With HSE06 on r²SCAN geometries, we obtain for an O atom (bonded to 2 In and 2 Zn; 3.72 Å from the defect) at an O vacancy (charge 0; the missing O was bonded to 3 In and 1 Zn; nearest metals In at 2.0 Å, Zn at 2.4 Å, In at 2.5 Å, In at 2.5 Å and In at 3.0 Å) in In-Ga-Zn oxide (amorphous, 1:3:6 metal atomic ratio) (remark: such values missed their lab check; a learned potential made the glass; it may ionize in a larger cell) a ¹⁷O C_Q of -2.02 MHz.
With LAK on r²SCAN geometries, we obtain for an O atom (neighbours Ga at 1.81 Å (which has 4 O), Ga at 1.88 Å (5 O), In at 2.10 Å (6 O); 3.44 Å from the defect) at an O vacancy (charge 0; the missing O was bonded to 3 In and 1 Ga; nearest metals In at 1.9 Å, In at 2.1 Å, In at 2.4 Å, Ga at 2.4 Å and Ga at 3.7 Å) in In-Ga-Zn oxide (amorphous, 3:2:1 metal atomic ratio) (remark: such values missed their lab check; a learned potential made the glass; it may ionize in a larger cell; the sign means little, as η is near 1) a ¹⁷O C_Q of 3.56 MHz and a quadrupolar asymmetry of 0.94.
With r2SCAN, we obtain for an O atom (neighbours In at 2.04 Å (which has 5 O), In at 2.10 Å (5 O), In at 2.20 Å (5 O); 2.56 Å from the defect) at an O vacancy holding one H (charge +1; as H on metal; the missing O was bonded to 3 In and 1 Zn; nearest metals In at 2.3 Å, In at 2.4 Å, In at 2.4 Å, Zn at 2.7 Å and In at 2.9 Å) in amorphous In-Zn oxide (In:Zn = 2:1) (remark: such values missed their lab check; a learned potential made the glass; the structure isn't a minimum in HSE06; includes a lasting rearrangement of the glass) a ¹⁷O C_Q of 3.99 MHz and a quadrupolar asymmetry of 0.33.
Calculations on an O atom (bonded to 3 Ga and 1 Zn at 1.83 to 2.24 Å) in In-Ga-Zn oxide (amorphous, 1:4:1 metal atomic ratio) (defect-free, quenched sample 8) with r²SCAN with semicore states (remark: such values missed their lab check; a learned potential made the glass) yield a ¹⁷O C_Q of -2.88 MHz.